Crystal; Case; Method; Remark; Result
dissociation of adsorbed RuF₅ into adsorbed RuF₄ and F on NH-precovered Ru(0001) (7.9 NH per nm²); A = 1.02 nm²; optB88-vdW//rev-vdW-DF2; "the same calculation in rev-vdW-DF2 missed its lab check on clean surfaces' barriers; the layer rearranges into a higher form than its reference, and a lower one may exist"; "reaction barrier measured from the adsorbed reactant 0.56 eV; ETS relative to the gas-phase reactant -3.74 eV; transition-state destabilisation relative to the clean surface, both energies referenced to the gas (positive = less stable) 0.50 eV"
(CH₃)₂NNH₂* dissociation to N(CH₃)₂* + NH₂* on Ir(111) with 3.1 acac/nm² preadsorbed; 1.61 nm² cell, acac: acetylacetonate; r²SCAN+rVV10//rev-vdW-DF2; "the same calculation in rev-vdW-DF2 missed its lab check on clean surfaces' barriers; the layer has a lower arrangement that the search missed; the layer rearranges into a higher form than its reference, and a lower one may exist; the search may have missed a lower arrangement of the layer"; reaction barrier measured from the adsorbed reactant 0.01 eV
Cl atom transfer from adsorbed Al(CH₂CHCH₂)Cl₂ to the Al-terminated NiAl(100) surface, leaving Al(CH₂CHCH₂)Cl*; -; rev-vdW-DF2; this method missed its lab check; "reaction barrier measured from the adsorbed reactant 0.06 eV; ETS relative to the gas-phase reactant -3.24 eV"
reaction CH3OH* → CH3* + OH* on Rh(111) precovered with 1.9 (MeCp) per nm²; A = 1.57 nm²; RPBE//rev-vdW-DF2; -; "reaction barrier measured from the adsorbed reactant 2.34 eV; transition-state energy relative to the separately adsorbed products 2.30 eV; ETS relative to the gas-phase reactant 2.44 eV"
the reaction (CH3)2NNH2* → CH3N(CH2)NH2* + H* on Mo(110) precovered with 2.3 (Cp) per nm²; 1.75 nm² cell; rev-vdW-DF2; this method missed its lab check on clean surfaces' barriers; reaction barrier measured from the adsorbed reactant 0.39 eV
the reaction Al(acac)Cl* → AlCl* + acac* on Al/Cu-terminated θ-CuAl2(101); acac: acetylacetonate; r²SCAN+rVV10//rev-vdW-DF2; "the same calculation in rev-vdW-DF2 missed its lab check; DFT didn't follow the whole path"; reaction barrier measured from the adsorbed reactant 1.28 eV